Computed values

non-crystalline silicon oxycarbide containing 9 atom % C but no H (simulation cell Si₄₂C₁₀O₆₄), reaction Si-O + CH3OH → Si-OCH3 + H-O of one molecule with one Si-O bond, one site chosen for a low-lying TS, d(Si–O) = 1.67 Å, ∠Si–O–Si = 158°, 4 O on the attacked Si, 2 Si on the leaving O / rev-vdW-DF2 on r2SCAN+rVV10 geometries (remark: the same calculation in r2SCAN+rVV10 missed its lab check on reaction energies; the glass is a bond-switching model) / reaction energy (from the free gas and the empty glass, negative if favourable): -1.07 eV